Calculated properties

YHfPO2 in P3m1
functional: GGA-PBE
crystal density: 7.13 g/cc
signed distance to the hull of all other phases (positive above): 81 meV/atom
cohesive energy (E_coh): 6.73 eV/atom

NaZnAs in P6̄m2, No. 187
functional: HSE
formation energy per atom: -0.46 eV/atom